{"formula": "orthorhombic BaCdGa₄O₈ (barium cadmium gallium oxide)", "sg": "Imm2", "xc": "r2SCAN meta-GGA", "Ga–O nearest-neighbor distance [Å]": 1.83, "Cd–O nearest-neighbor distance [Å]": 2.35, "Ba–O nearest-neighbor distance [Å]": 2.75}
{"formula": "monoclinic CsRbTl₂Cl₄ (cesium rubidium thallium chloride)", "sg": "P2/m", "xc": "r2SCAN+rVV10", "me* (4° from a*) [m_e]": 0.64, "conduction-band effective mass normal to that direction [m_e]": 0.47}
{"formula": "tetragonal BaY₄Al₅ intermetallic", "sg": "P4/mmm", "xc": "r2SCAN meta-GGA", "atomic volume [Å³/atom]": 25}
{"formula": "Hf2N2S", "sg": "P63/mmc", "xc": "r2SCAN meta-GGA", "in-plane electron effective mass m*ab [m_e]": 0.37, "me* along c [m_e]": 0.80}
{"formula": "monoclinic NaHg₂F₈ (sodium mercury fluoride)", "sg": "C2/m", "xc": "r2SCAN+rVV10", "Hg 5d PDOS per atom integrated over occupied states": 9.3, "mercury 5d band centre (filled states only, Fermi level at zero) [eV]": -6.40, "F 2p PDOS per atom integrated over occupied states": 5.6, "fluorine 2p band centre (filled states only, Fermi level at zero) [eV]": -2.96}
{"formula": "In3Sn", "sg": "Fm-3m", "xc": "r2SCAN meta-GGA", "intraband plasma frequency [eV]": 9.60, "rms band velocity at the Fermi level [×10⁵ m/s]": 14.2, "bulk resistivity × electron mean free path [×10⁻¹⁶ Ω m²]": 7.91}
{"formula": "orthorhombic LaCuZn₂ intermetallic", "sg": "Cmcm", "xc": "r2SCAN meta-GGA", "La 5d PDOS per atom integrated over occupied states": 2.9, "lanthanum 5d band centre (filled states only, Fermi level at zero) [eV]": -2.40, "La 4f PDOS per atom integrated over occupied states": 0.2, "lanthanum 4f band centre (filled states only, Fermi level at zero) [eV]": -1.55, "Cu 3d PDOS per atom integrated over occupied states": 9.7, "copper 3d band centre (filled states only, Fermi level at zero) [eV]": -3.41}
{"formula": "hexagonal FrCeS₂ (francium cerium sulfide)", "sg": "P6₃/mmc", "xc": "r2SCAN+rVV10", "net magnetization [μ_B/atom]": 0.2}
{"formula": "rhombohedral La₂Zn₁₅Ga₂ intermetallic", "sg": "R3̄m", "xc": "r2SCAN meta-GGA", "atomic volume [Å³/atom]": 16}
{"formula": "Mo9O26", "sg": "P2/c", "xc": "r2SCAN+U", "density-of-states mass of conduction electrons [m_e]": 1.3, "effective density of states in the conduction band at 300 K [per cm³]": 3.6e+19, "energy of the next same-spin conduction band above the lowest conduction band [eV]": 0.00, "ΔE from CBM to opposite-spin CBM [eV]": 0.07, "mh [m_e]": 0.30, "hole DOS effective mass [m_e]": 1.5}
{"formula": "ScHfNi4", "sg": "F-43m", "xc": "r2SCAN meta-GGA", "CIELAB lightness": 85, "CIELAB a* (+ red, − green)": 2, "b* (CIELAB color)": 8, "CIE 1976 a,b chroma": 9}
{"formula": "Ag3In(PO4)2", "sg": "C2/m", "xc": "r2SCAN meta-GGA", "Ag 4d PDOS per atom integrated over occupied states": 9.9, "Ag 4d-band center vs. VBM (occupied states) [eV]": -1.76, "In 5s PDOS per atom integrated over occupied states": 0.5, "In 5s-band center vs. VBM (occupied states) [eV]": -7.49, "In 5p PDOS per atom integrated over occupied states": 0.8, "In 5p-band center vs. VBM (occupied states) [eV]": -5.88}